DFT results

| Formula | Space group | Case | Functional | Remark | Result | observed |
|---|---|---|---|---|---|---|
| MgOs2Si2 | I4/mmm | - | r2SCAN | - | magnetic moment 0.00 μB/atom | - |
| Ba₂CrOsO₆ | #194 | - | r2SCAN+U | - | highest magnetic moment on any atom 2.32 μ_B; μ0M 0.00 T; E(lowest non-FM order) − E(FM) -159 meV per magnetic atom | - |
| LiCrS2 | P-3m1 | element: Cr | r2SCAN+U+V | - | mean r2SCAN linear-response U 5.54 eV; average metal–ligand intersite Hubbard V from linear response (r2SCAN) 0.33 eV | - |
| Hf₉Zr₄Fe₂₃ | #12 | - | r2SCAN | - | density 10.05 g cm⁻³; energy above the lowest-energy combination of other phases 34 meV per atom; cohesive energy per atom 5.40 eV atom⁻¹; density of states at the Fermi level 0.57 per eV per atom | - |
| Na₇Re₂N₇ | #146 | without spin polarization | r2SCAN | - | calculated E_gap 2.43 eV | - |
| Ta₂NiC₂ | #71 | - | r2SCAN | - | enthalpy of formation -0.01 eV atom⁻¹ | - |
| SiAs₂ | #113 | - | r2SCAN+rVV10 | - | density 4.20 g cm⁻³; energy above the lowest-energy combination of other phases 36 meV per atom; cohesive energy per atom 3.71 eV atom⁻¹ | SiAs2 (Pbam): density = 4.3 g/cm³ |
| Sr₃Bi₂Fe₂O₉ | #42 | - | r2SCAN | - | density 6.49 g cm⁻³; energy above the lowest-energy combination of other phases 62 meV per atom; cohesive energy per atom 4.90 eV atom⁻¹; density of states at the Fermi level 0.16 per eV per atom | - |
| YFe2B2 | I4/mmm | - | PBE | - | highest magnetic moment on any atom 0.71 μ_B; μ0M 0.00 T; absolute DOS spin polarization at EF 0.0 %; E(lowest non-FM order) − E(FM) -6 meV per magnetic atom | - |
| TaVMoOs | #129 | - | r2SCAN | - | volume 15.1 Å^3/atom | - |
| AgBiTe₂ | #164 | - | r2SCAN+rVV10 | - | density 8.06 g cm⁻³; energy above the lowest-energy combination of other phases 29 meV per atom; cohesive energy per atom 2.85 eV atom⁻¹ | AgBiTe2 (room-temperature phase, hexagonal): density = 8.3 g/cm³ (298 K, not thermodynamically stable, X-ray) |
| CsAuClF₂ | #12 | - | HSE06 | - | calculated E_gap 2.80 eV | - |
| Eu₂CdPb | #225 | - | r2SCAN | - | bulk modulus B0 36 GPa | - |
| MgMn₅As₄ | #115 | - | r2SCAN | - | calculated minimum vertical gap between the valence and conduction bands 0.66 eV | - |
| CaB₄O₆F₂ | #147 | without spin polarization | r2SCAN | - | density 2.83 g cm⁻³; cohesive energy per atom 6.33 eV atom⁻¹ | - |
| double perovskite Ba₂ScNbO₆ | - | - | r2SCANh | - | magnetic moment 0.00 μB/atom | - |
| Ca2FeO4 | I4/mmm | - | r2SCAN+U | - | volume 11.9 Å^3/atom | - |
| TiGa₄ | #63 | - | r2SCAN | - | density 6.88 g cm⁻³; energy above the lowest-energy combination of other phases 96 meV per atom; cohesive energy per atom 3.43 eV atom⁻¹; density of states at the Fermi level 0.50 per eV per atom | - |
| Li₂Ca₂MgO₄ | #166 | - | r2SCAN | - | enthalpy of formation -2.57 eV atom⁻¹ | - |
| BaSbF | #62 | - | r2SCAN+rVV10 | - | enthalpy of formation -2.49 eV atom⁻¹ | - |
| K₄Tc₂NCl₉ | #123 | - | r2SCAN | - | density 2.63 g cm⁻³; energy above the lowest-energy combination of other phases -6 meV per atom; cohesive energy per atom 3.63 eV atom⁻¹ | - |
| La₂Al₂I | #194 | - | PBE | - | magnetic moment 0.00 μB/atom | - |
| Sr₂ScRuO₆ | #12 | - | r2SCAN | - | magnetic moment 0.00 μB/atom | - |
| Sr₂MnSiF₂ | #194 | - | r2SCAN | - | energy gain ΔE of the lowest spin order identified, collinear or noncollinear, vs. the candidate's own order 25.4 meV per magnetic atom; energy gain of noncollinear order at fixed geometry 12.9 meV per magnetic atom; relative spin angle θ for the closest neighbors that are not collinear 120 °; noncollinear (NCL) energy gain ΔE vs. the lowest collinear (CL) state 10.6 meV per magnetic atom; stabilisation energy of non-coplanar magnetic order with respect to the lowest-energy planar or collinear order 0.0 meV per magnetic atom; stabilization energy of the lowest collinear or noncollinear state relative to the ferromagnet 123 meV per magnetic atom | - |
| CsLu₂O₃(OH) | #107 | - | r2SCAN+rVV10 | - | magnetic moment 0.00 μB/atom | - |
| Na₂S₂O₆ | #150 | - | HSE06 | - | calculated E_gap 7.06 eV | - |
| CsSmMgTe₃ | #63 | - | PBE | 4f moments left out | magnetic moment 0.00 μB/atom | - |
| BePt(CN)₂ | #131 | - | r2SCAN | - | density 6.34 g cm⁻³; energy above the lowest-energy combination of other phases 270 meV per atom; cohesive energy per atom 5.84 eV atom⁻¹; density of states at the Fermi level 0.04 per eV per atom | - |
| NaAuCO₃ | #62 | - | r2SCAN | - | volume 13.6 Å^3/atom | - |
| SiH₂Cl₂ | #36 | - | r2SCAN+D4 | - | calculated minimum vertical gap between the valence and conduction bands 6.08 eV | - |
| ScIrTe | #216 | - | PBE | - | magnetic moment 0.00 μB/atom | - |
| stannite Cu₂CoGeS₄ | - | - | HSE06 | - | calculated E_gap 1.89 eV | - |